Computed values

Compound	Space group	System	Method	Remark	Ideal tensile strength (first peak of the true stress) [GPa]	Engineering tensile strain at the peak stress [%]	Change in the ideal tensile strength from the pure host's [%]
molybdenum	Im-3m, No. 229	ordered alloy formed by replacing 1 out of every 16 Mo atoms with Se, neutral Mo15Se cell of symmetry Pm-3m, in tension along [100], other stresses relaxed	PBEsol	not checked against measurements; earlier instabilities weren't tested	24.3	12.5	-19.2